Simulation summary

crystal	symmetry	case	functional	remark	result
Sr2CaBN3	P4/mmm	(110) surface, 10.4 Å film	HISS	-	calculated minimum direct band gap 1.935 eV
ZnKP	P6̄m2, No. 187	(112̄0)-oriented surface, 10.1 Å film	HSE06	-	calculated VBM–CBM gap 1.70 eV
MoTi₄	P2₁/m, No. 11	(001)-oriented surface, 8.0 Å film	HISS	-	N(E) within ~0.2 eV of E_F 0.957 states/eV per atom
Al₅CuCo₄	P4/mmm, No. 123	(110)-oriented surface, 8.0 Å film	r²SCAN+rVV10	doubtful: it includes the strain energy of another functional's geometry	surface formation energy 2.44 J m-2
GaPtTi	P6₃/mmc, No. 194	-	LDA (VWN)	-	N(E) within ~0.4 eV of E_F 0.688 states/eV per atom
Mg2InRu3Co6C3	C2/m	-	PET-OMat-S (machine-learned potential)	-	formation energy -0.04 eV atom⁻¹
InScSr	-	(100)-oriented slab, about 7 Å thick (on the ordered crystal's own axes), with Al for the outermost In	optB88-vdW	-	N(E) within ~0.2 eV of E_F 1.023 states/eV per atom
Cu₄Ca₂GeAs₃	P4̄m2, No. 115	neutral arsenic-on-copper antisite (As_Cu) (site 1 of 3), 30-atom cell	r²SCAN	-	N(E) within ~0.4 eV of E_F 0.218 states/eV per atom
ordered TiIrSi₀.₅Ge₀.₅	P6̄m2, No. 187	-	mBEEF	-	calculated VBM–CBM gap 0.00 eV
SnAu₈	I4/mmm, No. 139	-	optB88-vdW	-	N(E) within ~0.4 eV of E_F 0.334 states/eV per atom
Zn₄AgSr₅	P4/mmm, No. 123	-	PET-OMAD-S (machine-learned potential)	-	single-crystal elastic constant C44 22.28 GPa; polycrystalline Poisson's ratio ν (Hill average) 0.222; longitudinal wave speed c_L in a polycrystal 3.417 km/s; v_t (polycrystal) 2.043 km/s; Debye temperature from elastic constants 221.7 K
AgMgBaGe₂	I4̄m2, No. 119	(100)-oriented surface, 6.8 Å film	r²SCAN+SOC	doubtful: it includes the strain energy of another functional's geometry	surface formation energy 0.95 J m-2